At the HSE06 level, Ga on In's site next to interstitial O in bixbyite In2O3 [Ia-3] (charge +1, spin 1/2, on the In site with 6 O at a mean 2.19 Å, about C1 symmetry, nucleus: O with 1 Ga at 1.96 Å and 3 In at 2.18 to 2.29 Å, 2.57 Å from the atom with the most spin) shows an oxygen-17 hyperfine interaction tensor eigenvalue closest to zero of -0.68 MHz, a ¹⁷O principal hyperfine coupling constant (middle by magnitude) of -0.79 MHz, a ¹⁷O HFC principal value Aii (greatest in magnitude) of -14.6 MHz and a core spin-polarisation contribution to A_iso(¹⁷O) of 3.67 MHz.
At the HSE06 level, an Au(Ti) center in antiferrodistortive O3SrTi (charge 0, spin 1/2, about C1 symmetry, nucleus: O with 1 Au at 1.98 Å, 1 Ti at 2.00 Å and 3 Sr at 2.59 to 2.84 Å, 1.98 Å from the atom with the most spin, mean of 2 alike) (remark: this charge is never the stable one; some of the distortion may be the host's own) shows an oxygen-17 hyperfine interaction tensor eigenvalue closest to zero of -7.43 MHz, a ¹⁷O principal hyperfine coupling constant (middle by magnitude) of -7.48 MHz, a ¹⁷O HFC principal value Aii (greatest in magnitude) of -22.2 MHz and a core spin-polarisation contribution to A_iso(¹⁷O) of 3.51 MHz.